Computed values

Q: What does transition-state theory on HSE06-D3(BJ)//r2SCAN+rVV10 give for the reaction GaMe3 → GaMe2* + Me* (GaMe3 = trimethylgallium) on amorphous Al$_{2}$O$_{3}$ with 7.2 OH/nm² (1.11 nm² cell, gas at 10 Pa) (remark: r2SCAN+rVV10 missed its lab check on sticking probabilities; includes a surface proton's move; one patch of a glass that a learned potential made; other bonds change too; the slab has a lower form; with estimated vibrations)?
A: The log10 of the forward rate constant from the adsorbed state (s⁻¹) at 250 °C is -2.8.

Task: estimate the transition-state theory on HSE06-D3(BJ)//r2SCAN+rVV10 result for the reaction Mo(CO)6 → Mo(CO)5* + CO at a full inhibitor layer of HCOOH (bound by HCOOH + OH* → CHO2* + H2O; 4.1 per nm²), less one molecule per cell, on amorphous SiO$_{2}$ with 4.1 OH/nm² (1.45 nm² cell, gas at 10 Pa) (remark: not checked against measurements; one patch of a glass that a learned potential made; the slab has a lower form; with estimated vibrations).
Answer: log10 of the forward rate constant from the adsorbed state (s⁻¹) at 250 °C -4.2

Q: What does transition-state theory on ωB97M-V//r2SCAN+rVV10 give for the reaction O-H* + Ru(tmm)(CO)3 → O-Ru(CO)3(tmm·H)* (Ru(tmm)(CO)3 = tricarbonyl(trimethylenemethane)ruthenium) at a full inhibitor layer of acetic acid (bound by AcOH + OH* → C2H3O2* + H2O; 6.7 per nm²), less one molecule per cell, on amorphous HfO$_{2}$ with 6.7 OH/nm² (1.19 nm² cell, gas at 10 Pa) (remark: not checked against measurements; a surface atom is drawn up, over an unknown barrier; an unconfirmed saddle; one patch of a glass that a learned potential made; with estimated vibrations)?
A: The log10 of the forward rate constant from the adsorbed state (s⁻¹) at 250 °C is -3.4.

Q: What does transition-state theory on rev-vdW-DF2//r2SCAN+rVV10 give for the reaction MoOF4 → MoOF3* + F* at a full inhibitor layer of acetic acid (bound by AcOH + NH2* → C2H3O2* + NH3; 4.3 per nm²), less one molecule per cell, on amorphous Si3N4 with 4.3 NH2 and 4.3 NH per nm² (1.16 nm² cell, gas at 10 Pa) (remark: not checked against measurements; from a constrained structure, not a true saddle; its edge-sharing tetrahedra may be unusually reactive; one patch of a glass that a learned potential made; the slab has a lower form; the true top may be higher; with estimated vibrations)?
A: The log10 of the forward rate constant from the adsorbed state (s⁻¹) at 400 °C is 4.6.